First-principles data

crystal  symmetry  system  theory  remark  result
O vacancy with 2 Al in place of Hf and Zr beside it near the interface of orthorhombic Hf0.5Zr0.5O2(100) on amorphous SiO2  -  d = 0.3 Å from interface 1, in the o-Hf<sub>0.5</sub>Zr<sub>0.5</sub>O<sub>2</sub> region  HSE06  one site in one model; a metastable level; involves a charge at which the stack's own anions bond to each other; this method missed its lab check  trap level E<sub>t</sub>(+2/+1) referenced to E<sub>V</sub> of orthorhombic Hf<sub>0.5</sub>Zr<sub>0.5</sub>O<sub>2</sub> 1.90 eV
aqueous-phase reaction Al(OH)<sub>2</sub>(H<sub>2</sub>O)-NHAl(OH)<sub>2</sub>(H<sub>2</sub>O) + H2C2O4 breaking the Al-N bond (cluster model of AlN)  -  3 additional explicit H₂O, etchant at 1 mol L⁻¹, path starting with binding of the new group at the metal center  ωB97M-V/C-PCM//B3LYP-D4  this method missed its lab check; no saddle was found, so a constrained structure stands in for it; includes the metal's uptake of water; the metal may hold too few waters; forms with a further bridge, which can be much lower, were left out  Gibbs free energy of TS2 (Al–O bond formation) relative to the separated reactants at 25 °C -27.7 kJ mol⁻¹
an extra Co atom in amorphous SiO2 with one OH group to six Si  -  Fermi level at mid-gap  r2SCAN  not checked against measurements; the glass is a bond-switching model  ground-state charge state 0.00 e
pristine Ir(111)  -  ordered monolayer of the phosphonic acid C12H11O3P (R-PO(OH)2 → RPO3H* + ½ H2, R = biphenyl-4-yl), 5.24 molecules per square nanometre, with 2 in the computational cell  optB88-vdW on rev-vdW-DF2 geometries  not checked against measurements; noisy by about 0.05 eV  work function of the unfunctionalized surface 5.77 eV
amorphous Zn2SiO4  -  reaction Zn-O + H2 → Zn-H + H-O of one molecule with one Zn-O bond, at one 3.4 Å bond picked for a low transition state, with the attacked Zn bonded to 3 O, and the leaving O to 1 Si and 1 Zn at angles of 107° and 120° to the bond  r2SCAN+rVV10  not checked against measurements; a learned potential made the glass; other bonds change too; the search is unsure in glasses with a metal; counted from a lower form of the glass  pre-reactive complex energy relative to the separated reactants (free molecule and empty glass) -0.10 eV
lanthanum-doped HfO<sub>2</sub> in the polar Pca2_1 phase, La on 6.25% of cation sites with compensating V_O on 1.56% of O sites  -  polar-phase (111) in-plane lattice, ε<sub>∥</sub> = -1%, this phase in its lowest-energy epitaxial orientation, single quasirandom Hf<sub>30</sub>La<sub>2</sub>O<sub>63</sub> supercell  r2SCAN  not checked against measurements  relative energy with respect to the ferroelectric Pca2_1 film 0.0 meV per formula unit
hydrogen adatom on boron-precovered ruthenium (10-15) (23.6 × 10¹⁴ B atoms/cm²)  -  A = 1.35 nm²  rev-vdW-DF2  this method missed its lab check on clean surfaces; the search may have missed a lower arrangement of the layer  formation energy relative to H<sub>2</sub>(g) -0.71 eV; E<sub>ads</sub> − E<sub>ads</sub>(clean surface), positive if weaker -0.07 eV
gas-phase reaction WCl<sub>5</sub>(C5H5N) → WCl<sub>4</sub>(C5H5N) + Cl  -  py: pyridine  ωB97M-V//ωB97X-D3(BJ)  not checked against measurements  BDE at 0 K 2.63 eV
pristine Cu(111)  -  C atom (in C4CoO4; bonded to O and Co, and to Cu of the surface; one of 6 alike) of reacted Co2(CO)8 (split into 2 × C4CoO4 (on Cu)), coverage 1.14 × 10¹⁴ cm⁻²  RPBE ΔSCF on r2SCAN+rVV10 geometries  not checked against measurements; other products may be lower  core-level C 1s binding-energy shift (relative to C bonded to O and Co in gaseous Co2(CO)8, a mean over 6 such atoms, after adding the adsorbate-free surface's work function) -2.89 eV
anatase TiO<sub>2</sub>:Y,Mo (2 Y and 1 Mo at Ti sites, 16-formula-unit cell)  -  most stable configuration found, fully relaxed cell, P1 symmetry  PBEsol  not checked against measurements  minimum Γ-point optical phonon wavenumber (48-atom cell, without LO/TO splitting) 59 1/cm; highest optical phonon frequency at q = 0 (48-atom cell, no non-analytical correction) 932 1/cm
W-substitutional Pb in freestanding ML 2H-WSe<sub>2</sub>  -  -  dielectric-dependent range-separated hybrid r2SCAN  such values missed their lab check  trap level E<sub>t</sub> − E<sub>v</sub> (1+/0) 0.52 eV; trap depth E<sub>c</sub> − E<sub>t</sub> (1+/0) 2.06 eV; (+1/0) charge transition level relative to the vacuum level -5.25 eV; trap level E<sub>t</sub> − E<sub>v</sub> (0/1-) 1.35 eV; trap depth E<sub>c</sub> − E<sub>t</sub> (0/1-) 1.23 eV; (0/-1) charge transition level relative to the vacuum level -4.42 eV
aqueous cleavage of the Si-O bond of Si(OSiH3)2(O⁻)-OSiH3 (a cluster model of SiO2 in an alkali) by water  -  associative mechanism, in pure water, 3 extra water molecules treated explicitly  ωB97M-V/SMD//B3LYP-D4  this method missed its lab check  G(reactant complex) − G(separated reactants) at 25 °C -19.2 kJ mol⁻¹; free energy of TS1 (Si–O formation with H transfer) relative to the isolated reactants at 25 °C 49.4 kJ mol⁻¹; free energy ΔG of the reaction intermediate referenced to infinitely separated reactants (adduct, 25 °C) 4.7 kJ mol⁻¹; ΔG<sub>TS2</sub> relative to the free reactants (Si-O breaking, T = 25 °C) 33.4 kJ mol⁻¹; ΔG of the product complex vs. separated reactants (25 °C) -6.7 kJ mol⁻¹
zinc-blende BN  -  O–H defect pair (O<sub>N</sub>–H<sub>i</sub>), charge +1, spin 1/2, about C3v symmetry, nucleus: H with 1 O at 1.14 Å and 1 B at 1.22 Å, part of the defect and with the most spin  PBEsol on HSE06 geometries  this charge is never the stable one  ¹H isotropic hyperfine coupling constant 393 MHz; ¹H anisotropic hyperfine constant b (A∥ = a + 2b) 47.6 MHz; net spin within the atom's Voronoi cell 0.264 electrons
amorphous In-Ga-Zn oxide (In:Ga:Zn = 1:3:6)  -  Zn atom (bonded to 4 O; 3.92 Å from the defect) at an O vacancy holding two H (charge +2; as one H on metal and a hydroxyl; the missing O was bonded to 2 Ga and 1 Zn; nearest metals Ga at 1.8 Å, Ga at 1.9 Å, Zn at 2.6 Å, Zn at 3.2 Å and Ga at 3.4 Å)  HSE06 on r2SCAN geometries  such values missed their lab check; a learned potential made the glass; the sign means little, as η is near 1  ⁶⁷Zn quadrupole coupling constant (C_Q) 12.0 MHz
bare β-Si3N4(0001)  -  surface N atom (bonded to 2 Si, and to C and Mg of the adsorbate; 0.5 Å below the adsorbate-free surface's top heavy atom) beside reacted MgCp2 (split into C5H5Mg (on N and Si) and C5H5 (on Si)), coverage 0.67 per nm²  r2SCAN+rVV10  the surface is metastable, as it has a lower form; other products may be lower  minimum bond distance r<sub>min</sub>(N–Si) 1.71 Å; maximum bond distance r<sub>max</sub>(N–Si) 1.73 Å; N(surface)-C(adsorbate) bond distance 1.47 Å; N(surface)-Mg(adsorbate) bond distance 2.36 Å
amorphous Ga-Zn oxide (Ga:Zn = 1:1)  -  Zn atom (with a share of the trapped electrons; neighbours O at 1.97, 2.03 and 2.09 Å; nearest metal Ga at 2.43 Å; 1.87 Å from the defect) at an O vacancy with one H 2.8 Å away (charge -1; as H on metal; the missing O was bonded to 2 Ga and 1 Zn; the metals nearest to the vacant site are Ga at 1.5 Å, Zn at 1.9 Å, Ga at 2.1 Å, Zn at 3.3 Å and Ga at 3.4 Å)  LAK on r2SCAN geometries  such values missed their lab check; a learned potential made the glass; metals trap two of the electrons  ⁶⁷Zn quadrupole coupling constant (C_Q) -22.2 MHz; quadrupolar asymmetry 0.81
diamond (C)  -  Ge–N defect pair (Ge<sub>C</sub>–N<sub>C</sub>), most favourable atomic arrangement for each defect charge  HSE06  -  relaxation volume ΔV<sub>rel</sub> of the -1 charge state, Fermi energy at the valence band edge 12.8 Å^3; ΔV<sub>rel</sub> (q = -1, E<sub>F</sub> = E<sub>C</sub>) 11.9 Å^3; (dE_f/dε_∥)_min over orientations, (001) biaxial strain, tension positive, q = -1, E<sub>F</sub> = E<sub>VBM</sub> -778 meV/%; (dE_f/dε_∥)_max over orientations, (001) biaxial strain, tension positive, q = -1, E<sub>F</sub> = E<sub>VBM</sub> -425 meV/%; rate of change of the formation energy with uniaxial-stress tensile strain along [110], q = -1, Fermi energy at the valence band edge, lowest value over orientations -514 meV/%; max. dE_f/dε over orientations (uniaxial stress ∥ [110], tensile ε > 0, q = -1, E<sub>F</sub> = E<sub>VBM</sub>) -172 meV/%
4H-SiC  P63mc  Ta on Si's site, 4H polytype, charge 0, spin 1/2, on the quasi-cubic site of Si, about C1 symmetry, nucleus: Si with 4 C at 1.87 to 1.90 Å, 3.21 Å from the atom with the most spin  DD-PBE0 on HSE06 geometries  not fully relaxed; the isotropic part lacks core polarization  isotropic HFCC of ²⁹Si -64.7 MHz; ²⁹Si anisotropic hyperfine parameter b (with A∥ = a + 2b) -2.62 MHz
amorphous In-Ga-Zn oxide (In:Ga:Zn = 5:1:6)  -  Zn atom (bonded to 4 O; 3.10 Å from the defect) at an O vacancy (charge +2; the missing O was bonded to 1 In, 1 Ga and 2 Zn; nearest metals Zn at 1.9 Å, Zn at 2.2 Å, Ga at 2.4 Å, In at 2.6 Å and Zn at 3.1 Å)  HSE06 on r2SCAN geometries  such values missed their lab check; a learned potential made the glass  ⁶⁷Zn quadrupole coupling constant (C_Q) 15.7 MHz
am-Al<sub>2</sub>O<sub>3</sub> with a surface OH concentration of 7.2 per nm²  -  C atom (bonded to 3 H and C; one of 6 alike) of intact adsorbed W(NtBu)2(NMe2)2, coverage 0.45 × 10¹⁴ cm⁻²  r2SCAN ΔSCF on r2SCAN+rVV10 geometries  not checked against measurements; one small patch, and a learned potential made the glass; the surface is metastable, as it has a lower form; at best metastable, as a reacted form is lower  core-level C 1s binding-energy shift (relative to C bonded to 3 H and C in gaseous W(NtBu)2(NMe2)2) 0.05 eV; initial-state part of the C 1s shift (relative to C bonded to 3 H and C in gaseous W(NtBu)2(NMe2)2) 0.58 eV; final-state (screening) part of the C 1s shift (relative to C bonded to 3 H and C in gaseous W(NtBu)2(NMe2)2) -0.53 eV
pristine Co(0001)  -  surface Co atom (bonded to 9 Co, and to Cl of the adsorbate; 0.2 Å above the adsorbate-free surface's top heavy atom; one of 3 alike) beside intact adsorbed AlCl3, coverage 1.19 × 10¹⁴ cm⁻²  PBEsol ΔSCF on r2SCAN+rVV10 geometries  its lab check passed, but had no case like this; at best metastable, as a reacted form is lower; about the mean of a spin-split line  Co 2p3/2 BE shift from the substrate signal -0.21 eV
zinc-blende GaAs  F-43m  S on As's site next to a vacancy of Ga, net spin 2 μB at charge 0 and 1 μB at charge -1  DD-r2SCAN  the spin is unsure  mass-weighted atomic displacement between the relaxed 0 and -1 charge states 2.99 amu^½ Å; max. atomic displacement, 0/-1 0.16 Å
scission of the Zn-O bond of Zn(OH)(H<sub>2</sub>O)<sub>2</sub>-OGa(OH)<sub>2</sub>(H<sub>2</sub>O) by oxalic acid in aqueous medium, with Zn(OH)(H<sub>2</sub>O)<sub>2</sub>-OGa(OH)<sub>2</sub>(H<sub>2</sub>O) a cluster model of an oxide of In, Ga, Zn or Sn such as IGZO or ITO  -  3 additional explicit H₂O, etchant at 1 mol L⁻¹, path starting with binding of the new group at the metal center  LC-ωPBE-D3(BJ)/SMD//B3LYP-D4  this method missed its lab check; the change with temperature is unreliable; the metal has fewer neighbors than in many solids, so may react far more easily than its film; the metal may hold too few waters; ωB97M-V's barriers on metals are below measured ones; forms with a further bridge, which can be much lower, were left out  log₁₀(k<sub>TST</sub>/s⁻¹) per bond (80 °C, [etchant] = 1 M) 8.1
monoclinic Ga<sub>2</sub>O<sub>3</sub>  -  Ca–vacancy defect pair (Ca<sub>Ga</sub>–V<sub>O</sub>), CN(Ga site) = 4 O at 1.84 Å on average, CN(O site) = 3 Ga at 1.91 Å on average, total moment 2 μ_B in the +3 charge state and 1 μ_B in the +2 charge state  r2SCAN  one charge would lose its carrier to a band; the host also self-traps holes; such energies were too low in their lab check  vertical optical transition energy for hole ionization at q = +3 0.41 eV
bilayer In<sub>2</sub>S<sub>3</sub> in the α-In<sub>2</sub>Se<sub>3</sub> structure with oppositely polarized layers (tetrahedral sides inward, AcBbA BcCaB stacking)  -  under -2% biaxial strain, stacking listed bottom to top, anions in uppercase  r2SCAN+rVV10  not checked against measurements; a layer's own planes slip at some shifts, so it may keep its form only by symmetry  valence band edge relative to the vacuum level above the top surface (at 0.12 of the distance from Γ to M) -7.286 eV; proportion of the valence-band-edge state localised in layer 1 from the bottom 100 %; proportion of the valence-band-edge state localised in layer 2 from the bottom 0.00 %; E<sub>C</sub>(Γ) − E<sub>vac</sub>,top -5.865 eV; fraction of the CBM state localized on layer 1 from the bottom 48 %; fraction of the CBM state localized on layer 2 from the bottom 52 %
N on C's site with added H near the interface of nitrided SiO2 on the polar faces of 4H-SiC  -  6.4 Å into the 4H-SiC from interface 1, the Si face, (0001), of 4H-SiC against nitrided SiO2  HSE06  one site in one model; a metastable level; the passivant doesn't stay bonded at the defect; this method missed its lab check  E<sub>t</sub> − E<sub>v</sub> (+1/0), 4H-SiC 0.46 eV
free-standing GeO<sub>2</sub>(001) thin film (rutile, P42/mnm, 10 cation layers)  -  2×2 slab, coverage of 4 H<sub>2</sub>O per 78 Å² on each face  r2SCAN on r2SCAN+rVV10 geometries  the same calculation in r2SCAN+rVV10 missed its lab check  surface energy per unit area (mean of both faces, relative to the crystal and free H2O at 0 K) 0.52 J m⁻²; ΔE<sub>ads</sub> per H<sub>2</sub>O vs. the bare slab (exothermic if negative) -2.161 eV
amorphous indium gallium zinc oxide with an atomic ratio of In:Ga:Zn = 1:2:1  -  In atom (neighbours O at 2.08, 2.16, 2.17, 2.23 and 2.27 Å; nearest metal Ga at 2.93 Å; 3.03 Å from the defect) at an O vacancy (charge +2; the missing O was bonded to 1 In, 1 Ga and 1 Zn; nearest metals Ga at 1.9 Å, Zn at 2.1 Å, In at 3.0 Å, In at 3.1 Å and In at 3.4 Å)  r2SCAN  such values missed their lab check, which had only other elements; a learned potential made the glass; the structure isn't a minimum in HSE06; includes a lasting rearrangement of the glass  indium-115 quadrupolar coupling C_Q 304 MHz; quadrupolar asymmetry 0.62
O/W(110) at a coverage of 4.7 atoms/nm²  -  recoil ejection of W from the surface, W launched straight out along the surface normal, 10×W-W + 2×W-O bonds, 1.15 Å under the highest atom, A = 0.85 nm², T = 0 K  r2SCAN molecular dynamics  this method missed its lab check on differences between elements' cohesive energies; the free atom's calculated spin isn't the real one's; it probably has to squeeze past another atom; from the kinematics of one elastic head-on hit from behind, so not a sputtering threshold  incident He ion energy E<sub>i</sub> at which T<sub>max</sub> reaches the recoil threshold 147 eV; incident Ne ion energy E<sub>i</sub> at which T<sub>max</sub> reaches the recoil threshold 34.4 eV; incident Ar ion energy E<sub>i</sub> at which T<sub>max</sub> reaches the recoil threshold 20.9 eV; incident Kr ion energy E<sub>i</sub> at which T<sub>max</sub> reaches the recoil threshold 14.2 eV; incident Xe ion energy E<sub>i</sub> at which T<sub>max</sub> reaches the recoil threshold 12.6 eV; threshold electron energy for knock-on ejection 634 keV
amorphous oxide of In and Zn in the atomic ratio 1:1  -  O atom (neighbours Zn at 1.99 Å (which has 4 O), In at 2.13 Å (5 O), In at 2.14 Å (5 O), In at 2.15 Å (5 O); 2.81 Å from the defect) at an O vacancy (charge +2; the missing O was bonded to 3 In and 1 Zn; nearest metals In at 2.0 Å, Zn at 2.2 Å, In at 2.4 Å, In at 2.5 Å and In at 3.5 Å)  r2SCAN  not checked against measurements; a learned potential made the glass; without the cell's charged background, about 0.2 eV higher per unit of positive charge; with the core hole its sign may differ  initial-state O 1s core-level binding energy shift relative to the O average in the defect-free film 0.87 eV; initial-state O 1s core-level binding energy shift relative to the same atom in the defect-free structure 0.56 eV
layered hexagonal phase of GaN containing zinc at 4.17% and germanium at 4.17% of the cation sites, constrained to stay flat  -  relaxed lattice parameters and positions (zero stress), one Ga<sub>44</sub>Zn<sub>2</sub>Ge<sub>2</sub>N<sub>48</sub> SQS, no configurational averaging  r2SCAN+rVV10  -  cell volume normalized per cation site 22.21 Å^3; unit-cell c/a ratio 1.427
ZrO<sub>2</sub>, polar orthorhombic phase (Pca21)  -  biaxial strain 0% in the (101) film plane, domain-wall-free switching along the path that swaps polar and spacer layers  r2SCAN+rVV10  another path to the same state is lower  volume per cation at the transition state 35.81 Å^3; theoretical band gap (at the transition state) 4.93 eV